Relaxed structures from a DFT study of interstitial Au at the 90° Shockley partial in Si (Fd-3m)

They can include metastable forms and reference structures, such as a clean host or a free molecule. Learned potentials proposed many of the starting structures, and made any amorphous part.

The defect in the dipole's cell (AuSi576, charge -1), relaxed in r2SCAN:
577
Lattice="18.8433 -18.9121 -0.0004 21.0148 18.9121 -0.0003 0 0 15.3992" pbc="T T T"
Si 16.478 -12.988 0.036
Si 23.095 -12.988 0.042
Si 18.689 -12.197 0.033
Si 25.264 -12.149 0.038
Si 11.934 -9.859 0.026
Si 7.475 -6.667 0.049
Si 9.705 -5.798 0.044
Si 30.732 5.786 0.031
Si 32.962 6.656 0.039
Si 26.251 9.05 -0.002
Si 28.494 9.844 0.03
Si 15.169 12.183 0.032
Si 21.756 12.209 0.032
Si 17.351 12.997 0.029
Si 23.972 12.995 0.043
Si 21.027 -16.152 0.091
Si 16.613 -15.346 0.059
Si 9.695 -3.38 0.066
Si 31.824 -2.87 0.086
Si 5.074 -2.752 0.102
Si 38.016 -0.392 0.139
Si 35.437 2.754 0.055
Si 8.652 2.9 0.128
Si 30.763 3.378 0.065
Si 4.356 3.57 0.096
Si 17.265 15.343 0.071
Si 23.879 15.355 0.082
Si 19.44 16.158 0.08
Si 2.501 0.402 0.177
Si 35.786 0.403 0.171
Si 4.753 -0.395 0.252
Si 31.41 -0.591 0.43
Si 9.092 0.62 0.529
Si 11.357 0.63 1.426
Si 29.131 -0.483 1.565
Si 15.728 -0.397 1.694
Si 24.596 0.391 1.71
Si 13.142 -3.48 1.824
Si 19.881 -3.545 1.831
Si 26.464 -3.538 1.831
Si 28.685 -2.8 1.844
Si 15.44 -2.745 1.821
Si 22.111 -2.743 1.826
Si 22.35 -0.39 1.765
Si 17.986 0.395 1.761
Si 18.269 2.745 1.82
Si 24.88 2.74 1.801
Si 11.775 2.913 1.785
Si 20.504 3.549 1.834
Si 27.15 3.477 1.777
Si 13.987 3.602 1.806
Si 14.051 5.941 1.845
Si 15.304 -9.839 1.923
Si 21.957 -9.837 1.918
Si 28.525 -9.786 1.87
Si 17.531 -9.055 1.915
Si 24.153 -9.022 1.911
Si 30.739 -6.764 1.87
Si 17.555 -6.694 1.875
Si 24.176 -6.675 1.876
Si 13.081 -5.862 1.877
Si 19.784 -5.904 1.87
Si 26.384 -5.886 1.857
Si 27.319 5.85 1.885
Si 20.622 5.908 1.87
Si 29.59 6.6 1.944
Si 16.256 6.711 1.867
Si 22.856 6.697 1.879
Si 9.69 6.809 1.863
Si 16.279 9.056 1.906
Si 22.895 9.06 1.916
Si 11.906 9.829 1.87
Si 25.128 9.842 1.928
Si 18.478 9.856 1.915
Si 17.724 -16.144 2.006
Si 19.916 -15.348 2.008
Si 13.118 -13.021 1.963
Si 19.801 -12.992 1.965
Si 15.338 -12.207 1.956
Si 21.996 -12.193 1.96
Si 10.814 -9.042 1.954
Si 10.825 -6.635 1.957
Si 32.919 -5.955 1.964
Si 6.32 -5.894 1.978
Si 32.868 -3.621 2.019
Si 6.249 -3.52 2.015
Si 35.023 -2.779 2.007
Si 8.468 -2.654 2.026
Si 32.104 2.653 1.956
Si 5.449 2.769 2.033
Si 34.294 3.527 1.963
Si 7.574 3.666 2.04
Si 7.514 5.998 1.969
Si 29.607 9.011 1.955
Si 18.444 12.209 1.955
Si 25.107 12.213 1.963
Si 20.644 13.002 1.963
Si 20.546 15.357 2.004
Si 22.743 16.15 2.015
Si 1.433 -0.4 2.096
Si 34.759 -0.432 2.102
Si 39.047 0.407 2.082
Si 5.816 0.42 2.202
Si 32.522 0.294 2.273
Si 8.093 -0.314 2.387
Au 29.946 1.4 3.128
Si 12.367 -0.307 3.42
Si 27.678 0.167 3.562
Si 14.657 0.406 3.595
Si 25.345 -2.818 3.747
Si 12.021 -2.651 3.74
Si 25.468 -0.494 3.674
Si 19.053 -0.401 3.697
Si 21.299 0.406 3.707
Si 14.989 2.75 3.722
Si 17.208 3.542 3.749
Si 10.775 3.763 3.735
Si 18.637 -9.852 3.845
Si 25.23 -9.817 3.84
Si 14.173 -9.055 3.845
Si 20.848 -9.062 3.839
Si 27.425 -9.036 3.796
Si 14.196 -6.674 3.806
Si 20.863 -6.711 3.801
Si 27.425 -6.715 3.784
Si 29.643 -6.031 3.785
Si 16.448 -5.906 3.796
Si 23.07 -5.919 3.796
Si 29.642 -3.725 3.771
Si 23.139 -3.577 3.76
Si 16.541 -3.543 3.754
Si 18.8 -2.754 3.756
Si 27.915 2.525 3.755
Si 21.582 2.756 3.761
Si 23.841 3.544 3.763
Si 17.318 5.899 3.788
Si 23.957 5.906 3.802
Si 10.782 6.069 3.776
Si 19.534 6.699 3.799
Si 26.213 6.67 3.813
Si 12.999 6.75 3.775
Si 13.002 9.072 3.795
Si 19.569 9.058 3.836
Si 26.251 9.05 3.849
Si 15.199 9.848 3.836
Si 21.785 9.849 3.846
Si 21.025 -16.153 3.943
Si 16.586 -15.357 3.927
Si 16.468 -12.997 3.888
Si 23.092 -12.99 3.892
Si 18.679 -12.209 3.884
Si 25.262 -12.151 3.887
Si 11.937 -9.863 3.876
Si 7.476 -6.668 3.897
Si 9.705 -5.798 3.893
Si 9.696 -3.38 3.915
Si 31.752 -2.818 3.931
Si 35.399 2.747 3.934
Si 31.023 3.415 3.93
Si 4.354 3.569 3.947
Si 30.718 5.791 3.885
Si 32.963 6.647 3.887
Si 28.494 9.843 3.878
Si 15.168 12.183 3.88
Si 21.756 12.209 3.883
Si 17.347 13 3.887
Si 23.972 12.995 3.893
Si 17.258 15.35 3.935
Si 23.878 15.355 3.934
Si 19.434 16.16 3.937
Si 5.074 -2.752 3.952
Si 37.978 -0.393 4.016
Si 2.499 0.401 4.03
Si 8.652 2.9 3.977
Si 4.752 -0.395 4.103
Si 35.725 0.39 4.054
Si 31.296 -0.513 4.251
Si 9.094 0.621 4.378
Si 11.359 0.631 5.275
Si 28.948 -0.615 5.36
Si 15.727 -0.397 5.547
Si 17.983 0.394 5.617
Si 24.561 0.405 5.63
Si 11.776 2.913 5.634
Si 28.523 -9.786 5.718
Si 30.737 -6.772 5.716
Si 17.554 -6.695 5.728
Si 24.152 -6.703 5.726
Si 13.082 -5.862 5.727
Si 19.784 -5.905 5.723
Si 26.355 -5.934 5.709
Si 26.403 -3.603 5.679
Si 13.143 -3.48 5.674
Si 19.88 -3.546 5.69
Si 28.61 -2.903 5.673
Si 15.44 -2.745 5.673
Si 22.11 -2.743 5.688
Si 22.33 -0.387 5.654
Si 18.268 2.744 5.673
Si 24.914 2.75 5.705
Si 20.501 3.549 5.689
Si 13.987 3.602 5.655
Si 14.051 5.941 5.695
Si 20.622 5.908 5.722
Si 27.324 5.871 5.741
Si 16.256 6.71 5.717
Si 22.856 6.697 5.732
Si 9.69 6.809 5.712
Si 11.906 9.823 5.718
Si 13.11 -13.022 5.823
Si 19.796 -12.997 5.816
Si 15.333 -12.21 5.808
Si 21.99 -12.202 5.812
Si 15.301 -9.841 5.775
Si 21.947 -9.849 5.77
Si 17.529 -9.057 5.766
Si 10.816 -9.04 5.802
Si 24.14 -9.043 5.762
Si 10.826 -6.633 5.805
Si 6.321 -5.894 5.827
Si 32.908 -5.94 5.796
Si 32.842 -3.597 5.847
Si 27.211 3.5 5.752
Si 7.514 5.998 5.818
Si 29.593 6.61 5.808
Si 29.61 9.018 5.803
Si 16.279 9.055 5.755
Si 22.895 9.06 5.767
Si 25.129 9.842 5.779
Si 18.478 9.855 5.766
Si 18.444 12.207 5.806
Si 25.108 12.213 5.813
Si 20.643 13.002 5.813
Si 17.719 -16.146 5.863
Si 19.911 -15.352 5.861
Si 6.251 -3.521 5.864
Si 34.993 -2.753 5.86
Si 8.47 -2.654 5.875
Si 1.431 -0.402 5.949
Si 39.041 0.406 5.938
Si 32.072 2.668 5.92
Si 5.45 2.768 5.882
Si 34.268 3.525 5.876
Si 7.574 3.666 5.888
Si 20.544 15.357 5.855
Si 22.741 16.149 5.866
Si 34.62 -0.409 5.99
Si 5.819 0.42 6.051
Si 8.095 -0.314 6.235
Si 32.327 0.308 6.161
Si 12.367 -0.306 7.271
Si 27.973 0.302 7.322
Si 14.656 0.407 7.447
Si 25.693 -0.395 7.497
Si 27.424 -9.045 7.649
Si 27.422 -6.727 7.635
Si 29.641 -6.047 7.635
Si 16.446 -5.908 7.648
Si 23.092 -5.889 7.647
Si 29.639 -3.745 7.605
Si 16.538 -3.544 7.607
Si 23.186 -3.533 7.614
Si 18.795 -2.756 7.612
Si 12.022 -2.65 7.59
Si 25.404 -2.743 7.596
Si 19.039 -0.402 7.56
Si 21.279 0.407 7.581
Si 28.393 2.635 7.61
Si 14.988 2.752 7.574
Si 21.571 2.757 7.62
Si 17.208 3.541 7.6
Si 23.827 3.546 7.631
Si 10.775 3.764 7.583
Si 17.318 5.898 7.637
Si 10.781 6.07 7.625
Si 12.998 6.75 7.624
Si 13.001 9.071 7.645
Si 16.469 -12.991 7.741
Si 23.092 -12.992 7.742
Si 18.682 -12.203 7.735
Si 25.262 -12.155 7.738
Si 11.931 -9.861 7.727
Si 18.643 -9.844 7.697
Si 25.229 -9.823 7.691
Si 14.17 -9.056 7.696
Si 20.855 -9.05 7.69
Si 7.477 -6.666 7.746
Si 14.194 -6.675 7.658
Si 20.879 -6.692 7.653
Si 9.706 -5.797 7.742
Si 30.722 5.782 7.742
Si 23.958 5.908 7.656
Si 19.533 6.699 7.651
Si 26.215 6.676 7.671
Si 32.955 6.652 7.741
Si 19.57 9.057 7.686
Si 26.251 9.055 7.703
Si 21.786 9.849 7.696
Si 28.495 9.846 7.729
Si 15.194 9.856 7.677
Si 15.161 12.194 7.717
Si 21.757 12.209 7.732
Si 17.342 13.008 7.732
Si 23.973 12.994 7.742
Si 21.026 -16.154 7.794
Si 16.597 -15.35 7.79
Si 9.697 -3.38 7.764
Si 31.765 -2.864 7.801
Si 5.076 -2.753 7.801
Si 35.412 2.754 7.808
Si 8.652 2.9 7.825
Si 30.74 3.368 7.755
Si 4.355 3.568 7.797
Si 17.245 15.359 7.778
Si 23.88 15.354 7.782
Si 19.426 16.16 7.784
Si 37.956 -0.395 7.859
Si 2.505 0.401 7.877
Si 35.694 0.394 7.903
Si 4.757 -0.395 7.951
Si 31.303 -0.584 8.174
Si 9.095 0.621 8.226
Si 11.357 0.632 9.124
Si 29.047 -0.601 9.159
Si 15.722 -0.397 9.402
Si 24.642 0.403 9.444
Si 26.431 -3.578 9.524
Si 13.142 -3.479 9.525
Si 19.89 -3.543 9.539
Si 28.647 -2.888 9.509
Si 15.438 -2.744 9.525
Si 22.124 -2.736 9.537
Si 22.383 -0.386 9.486
Si 17.976 0.396 9.475
Si 18.264 2.746 9.527
Si 24.96 2.747 9.533
Si 11.772 2.915 9.483
Si 27.271 3.475 9.54
Si 13.982 3.605 9.504
Si 20.498 3.551 9.545
Si 14.049 5.944 9.546
Si 15.298 -9.844 9.625
Si 21.953 -9.842 9.619
Si 28.524 -9.79 9.571
Si 17.528 -9.057 9.616
Si 24.147 -9.032 9.612
Si 30.738 -6.777 9.57
Si 17.557 -6.695 9.578
Si 24.165 -6.689 9.575
Si 13.082 -5.86 9.578
Si 19.788 -5.902 9.574
Si 26.37 -5.916 9.556
Si 20.622 5.909 9.573
Si 27.336 5.855 9.585
Si 16.253 6.714 9.562
Si 22.856 6.7 9.584
Si 9.691 6.806 9.563
Si 16.277 9.059 9.597
Si 22.896 9.062 9.618
Si 11.906 9.82 9.571
Si 25.129 9.845 9.631
Si 18.476 9.858 9.612
Si 18.442 12.211 9.65
Si 17.729 -16.143 9.716
Si 19.92 -15.348 9.713
Si 13.1 -13.025 9.671
Si 19.8 -12.993 9.665
Si 15.327 -12.214 9.659
Si 21.995 -12.196 9.661
Si 10.816 -9.036 9.653
Si 10.826 -6.63 9.656
Si 32.916 -5.965 9.654
Si 6.322 -5.893 9.676
Si 32.853 -3.632 9.712
Si 6.252 -3.52 9.713
Si 34.992 -2.756 9.713
Si 8.47 -2.654 9.724
Si 31.968 2.651 9.716
Si 5.455 2.768 9.73
Si 34.195 3.516 9.701
Si 7.578 3.665 9.738
Si 7.515 5.997 9.669
Si 29.598 6.618 9.656
Si 29.611 9.023 9.655
Si 25.109 12.215 9.663
Si 20.642 13.003 9.66
Si 20.544 15.358 9.7
Si 22.742 16.149 9.712
Si 1.433 -0.402 9.789
Si 39.043 0.408 9.772
Si 34.633 -0.407 9.858
Si 5.824 0.42 9.899
Si 32.343 0.31 10.041
Si 8.098 -0.314 10.085
Si 12.36 -0.306 11.121
Si 28.055 0.306 11.178
Si 25.75 -0.39 11.334
Si 14.646 0.408 11.296
Si 25.427 -2.734 11.445
Si 12.018 -2.65 11.44
Si 19.063 -0.399 11.401
Si 21.318 0.407 11.415
Si 14.979 2.752 11.421
Si 17.196 3.547 11.446
Si 10.775 3.763 11.436
Si 18.645 -9.842 11.546
Si 25.233 -9.816 11.541
Si 14.171 -9.054 11.546
Si 20.859 -9.046 11.539
Si 27.428 -9.037 11.498
Si 14.196 -6.673 11.507
Si 20.887 -6.688 11.502
Si 27.429 -6.716 11.485
Si 29.647 -6.033 11.485
Si 16.449 -5.905 11.497
Si 23.1 -5.882 11.496
Si 29.653 -3.727 11.46
Si 16.544 -3.541 11.455
Si 23.203 -3.525 11.462
Si 18.804 -2.752 11.459
Si 28.399 2.652 11.458
Si 21.596 2.758 11.459
Si 23.863 3.544 11.464
Si 17.313 5.905 11.485
Si 23.966 5.907 11.502
Si 10.781 6.069 11.477
Si 19.53 6.703 11.498
Si 26.224 6.67 11.514
Si 12.997 6.753 11.477
Si 13 9.074 11.5
Si 19.568 9.06 11.532
Si 26.255 9.051 11.549
Si 15.2 9.842 11.53
Si 21.784 9.851 11.544
Si 21.039 -16.152 11.639
Si 16.577 -15.35 11.625
Si 16.471 -12.991 11.588
Si 23.096 -12.988 11.591
Si 18.684 -12.201 11.583
Si 25.265 -12.15 11.587
Si 11.933 -9.859 11.577
Si 7.475 -6.664 11.597
Si 9.705 -5.796 11.593
Si 9.694 -3.379 11.615
Si 5.077 -2.753 11.65
Si 35.381 2.756 11.634
Si 30.741 3.37 11.611
Si 4.364 3.571 11.644
Si 30.723 5.785 11.591
Si 32.956 6.655 11.592
Si 28.495 9.85 11.578
Si 15.172 12.174 11.57
Si 21.756 12.21 11.58
Si 17.347 13.003 11.581
Si 23.973 12.995 11.591
Si 17.255 15.355 11.626
Si 23.881 15.355 11.63
Si 19.433 16.16 11.63
Si 31.787 -2.873 11.658
Si 37.983 -0.391 11.7
Si 2.51 0.402 11.718
Si 35.733 0.403 11.744
Si 8.652 2.9 11.677
Si 4.759 -0.396 11.796
Si 31.356 -0.591 12.055
Si 9.092 0.621 12.079
Si 11.354 0.631 12.977
Si 29.097 -0.586 13.05
Si 15.721 -0.397 13.242
Si 22.409 -0.384 13.329
Si 17.976 0.397 13.308
Si 24.68 0.401 13.289
Si 11.773 2.913 13.336
Si 28.524 -9.785 13.422
Si 30.736 -6.758 13.427
Si 17.56 -6.692 13.427
Si 24.172 -6.682 13.425
Si 13.081 -5.86 13.427
Si 19.793 -5.899 13.422
Si 26.377 -5.905 13.407
Si 26.448 -3.565 13.378
Si 13.14 -3.478 13.373
Si 19.897 -3.539 13.386
Si 28.666 -2.87 13.369
Si 15.437 -2.744 13.37
Si 22.135 -2.733 13.383
Si 18.259 2.747 13.363
Si 24.967 2.747 13.383
Si 27.278 3.477 13.395
Si 13.984 3.603 13.357
Si 20.491 3.552 13.373
Si 14.05 5.942 13.396
Si 20.62 5.911 13.417
Si 27.338 5.856 13.435
Si 16.254 6.713 13.417
Si 22.856 6.701 13.427
Si 9.691 6.81 13.414
Si 11.904 9.833 13.424
Si 17.739 -16.141 13.544
Si 13.108 -13.023 13.519
Si 19.804 -12.99 13.513
Si 15.333 -12.211 13.507
Si 21.998 -12.192 13.51
Si 15.301 -9.841 13.474
Si 21.957 -9.838 13.468
Si 17.532 -9.055 13.465
Si 10.816 -9.035 13.503
Si 24.151 -9.026 13.461
Si 10.826 -6.63 13.506
Si 32.926 -5.978 13.501
Si 6.32 -5.894 13.528
Si 34.206 3.519 13.549
Si 7.515 5.999 13.519
Si 29.599 6.622 13.503
Si 29.61 9.025 13.503
Si 16.278 9.057 13.455
Si 22.895 9.063 13.464
Si 25.128 9.843 13.477
Si 18.478 9.854 13.462
Si 18.446 12.206 13.499
Si 25.108 12.214 13.512
Si 20.645 13.001 13.51
Si 20.548 15.356 13.548
Si 19.926 -15.346 13.55
Si 32.879 -3.654 13.556
Si 6.25 -3.521 13.565
Si 35.009 -2.759 13.559
Si 8.468 -2.654 13.576
Si 1.448 -0.4 13.633
Si 39.069 0.412 13.612
Si 31.984 2.651 13.565
Si 5.453 2.769 13.582
Si 7.577 3.666 13.59
Si 22.745 16.149 13.56
Si 34.687 -0.405 13.687
Si 5.817 0.42 13.75
Si 8.092 -0.314 13.937
Si 32.424 0.319 13.886
Si 12.365 -0.306 14.971
Si 28.068 0.313 15.062
Si 14.655 0.406 15.145
Si 19.048 -0.402 15.236
Si 25.76 -0.385 15.202
Si 21.295 0.404 15.239
Si 27.429 -9.03 15.349
Si 27.433 -6.708 15.337
Si 29.645 -6.002 15.345
Si 16.447 -5.906 15.344
Si 23.102 -5.878 15.346
Si 29.669 -3.688 15.331
Si 16.539 -3.543 15.3
Si 23.206 -3.523 15.312
Si 18.796 -2.754 15.301
Si 12.02 -2.65 15.29
Si 25.43 -2.727 15.297
Si 28.401 2.654 15.318
Si 14.988 2.751 15.272
Si 21.562 2.756 15.291
Si 17.208 3.543 15.297
Si 23.812 3.544 15.283
Si 10.774 3.764 15.286
Si 17.317 5.901 15.336
Si 23.957 5.905 15.347
Si 10.781 6.07 15.326
Si 19.533 6.701 15.348
Si 12.998 6.752 15.326
Si 13.002 9.074 15.347
Si 18.649 -9.839 15.394
Si 25.235 -9.814 15.391
Si 14.172 -9.053 15.395
Si 20.862 -9.043 15.388
Si 14.195 -6.673 15.355
Si 20.888 -6.686 15.351
Si 26.217 6.67 15.36
Si 19.569 9.059 15.384
Si 15.199 9.849 15.386
Si 21.785 9.85 15.395
